Simulation summary

formula & space group & method & Im(ñ) of the film at 365 nm & film RI at 365 nm \\
\hline
Hf$_3$CN$_2$ & Immm & r2SCAN, with independent particles & 0.69 & 1.98 \\
Hf2CO & R-3m & r2SCAN, with independent particles & 1.37 & 1.50 \\
Zr$_2$CuAs & P2$_1$/m & r2SCAN, with independent particles & 2.23 & 3.08 \\
CsBa$_2$Bi$_2$O$_7$ & I4mm & r2SCAN, with independent particles & 0.52 & 2.09 \\
MnCu$_4$Sn & F$\bar{4}$3m & r2SCAN, with independent particles & 2.84 & 1.82 \\
BaLa2Sc2O7 & P42/mnm & r2SCAN with the gap of HSE06, with independent particles & 0.00 & 2.13 \\
La2Mn2Co15 & R-3m & r2SCAN, with independent particles & 3.23 & 2.11 \\
Er$_3$Pt & Pnma & r2SCAN, with independent particles & 2.09 & 1.74 \\